[DFT-HSE06] β-Si3N4, boron-oxygen pair (B_Si–O_N), lowest-energy configuration for each charge state (remark: the pair may not be bound; not checked against measurements): min eig(Pij), elastic dipole tensor, q = -2, EF − E_VBM = 0 (positive for expansion) = -17.1 eV, intermediate principal double-force moment of the defect (elastic dipole, positive = expansive), charge -2, Fermi level at the top of the valence band = -12.6 eV, P1 in the -2 charge state for EF = Ev (elastic dipole principal values ordered P1 ≥ P2 ≥ P3, positive for dilatation of the crystal) = 7.7 eV
[DFT-HSE06] diamond cubic Si, nitrogen-zinc pair (N_Si–Zn_Si), lowest-energy configuration for each charge state: min eig(Pij), elastic dipole tensor, q = -1, EF − E_VBM = 0 (positive for expansion) = -14.0 eV, intermediate principal double-force moment of the defect (elastic dipole, positive = expansive), charge -1, Fermi level at the top of the valence band = -14.0 eV, P1 in the -1 charge state for EF = Ev (elastic dipole principal values ordered P1 ≥ P2 ≥ P3, positive for dilatation of the crystal) = -8.0 eV
[DFT-r2SCAN] anatase (TiO2), carbon-vacancy pair (C_O–V_O), at the energy minimum of the migration path (remark: a rival form or path lies close; not checked against measurements): lowest eigenvalue of the elastic dipole tensor in charge state 0 (positive for lattice expansion) = 5.7 eV, intermediate principal elastic dipole component, charge 0 (sign convention: positive = expansive) = 9.5 eV, maximum eigenvalue of the elastic dipole tensor Pij for q = 0 (positive = expansive) = 11.5 eV
[DD-r2SCAN] alpha-quartz SiO2 (P3221), Hg on Si's site, in its lowest form at each charge (remark: not checked against measurements): min eig(Pij), elastic dipole tensor, q = -2, EF − E_VBM = 0 (positive for expansion) = 0.8 eV, intermediate principal double-force moment of the defect (elastic dipole, positive = expansive), charge -2, Fermi level at the top of the valence band = 3.5 eV, P1 in the -2 charge state for EF = Ev (elastic dipole principal values ordered P1 ≥ P2 ≥ P3, positive for dilatation of the crystal) = 11.5 eV